## ordered PbS$_{0.5}$Se$_{0.5}$ [R-3m], +3% biaxial strain in the (0001) plane
PBEsol results
energy relative to the unstrained cell: 11.15 meV/atom
mean in-plane stress, positive in tension: 2.176 GPa

## VTa$_{3}$O$_{10}$ [Pm], -2% uniaxial strain along [010]
PBE results
energy relative to the unstrained cell: 4.006 meV/atom
uniaxial stress, positive in tension: -4.467 GPa

## Sn$_{3}$TiMg$_{2}$O$_{10}$ [Cm], +2.25% biaxial strain in the (001) plane
rigid-ion Morse (force field) results
energy relative to the unstrained cell: 12.62 meV/atom
mean in-plane stress, positive in tension: 6.818 GPa

## Si2SnGe [P31m], -3% biaxial strain in the (0001) plane, other dimensions held
r2SCAN results
energy relative to the unstrained cell: 27.60 meV/atom
mean in-plane stress, positive in tension: -6.541 GPa

## cubic Ag2O [Pn-3m], +3.6% shear strain between [001] and [110]
PBEsol results
energy relative to the unstrained cell: -0.251 meV/atom
shear stress: -0.102 GPa

## Li4AgF5 [C2/m], -1.5% biaxial strain in the (001) plane
PBEsol results
energy relative to the unstrained cell: 2.108 meV/atom
mean in-plane stress, positive in tension: -1.845 GPa

## Cu2GaInSe4 [I-4], +1.2% biaxial strain in the (001) plane
PBE results
remark: doubtful: it includes the strain energy of another functional's geometry
energy relative to the unstrained cell: -3.996 meV/atom

## LaZr3Si4 [Pm], -2.25% biaxial strain in the (001) plane, other dimensions held
PET-MAD-S 1.6 (machine-learned potential) results
energy relative to the unstrained cell: 16.16 meV/atom
mean in-plane stress, positive in tension: -6.207 GPa

## ordered Hf$_{0.25}$Ti$_{0.25}$Zr$_{0.5}$O$_{2}$ [P-42m], +3% uniaxial strain along [001]
PET-MAD-S 1.6 (machine-learned potential) results
energy relative to the unstrained cell: 6.987 meV/atom
uniaxial stress, positive in tension: 6.371 GPa

## AsSI [Pnma], -2% biaxial strain in the (001) plane
rev-vdW-DF2 results
energy relative to the unstrained cell: 3.702 meV/atom
mean in-plane stress, positive in tension: -1.099 GPa

## weberite-type TaY$_{3}$O$_{7}$ [C222$_{1}$], +3% biaxial strain in the (001) plane, other dimensions held
PBEsol results
remark: doubtful
energy relative to the unstrained cell: 21.00 meV/atom

## GeSb$_{2}$Te$_{4}$ [R-3m], +2% uniaxial strain along [1-100]
SevenNet-l3i5 (machine-learned potential) results
energy relative to the unstrained cell: 0.345 meV/atom
uniaxial stress, positive in tension: 0.247 GPa

## SnCSi$_{2}$O$_{8}$ [C2], -2.25% biaxial strain in the (001) plane, other dimensions held
LDA results
remark: doubtful: it includes the strain energy of another functional's geometry
energy relative to the unstrained cell: -10.12 meV/atom

## rutile SnO$_{2}$ [P4$_{2}$/mnm], +2.4% biaxial strain in the (110) plane, other dimensions held
PBEsol results
energy relative to the unstrained cell: 21.79 meV/atom
mean in-plane stress, positive in tension: 11.24 GPa

## NiCo$_{3}$Si$_{8}$ [Cmmm], -3% biaxial strain in the (001) plane
GFN1-xTB (tight binding) results
energy relative to the unstrained cell: 17.60 meV/atom
mean in-plane stress, positive in tension: -7.739 GPa

## MgZnSSe [P3m1], -0.8% uniaxial strain along [0001]
PET-OMAD-S (machine-learned potential) results
energy relative to the unstrained cell: 0.407 meV/atom
uniaxial stress, positive in tension: -0.687 GPa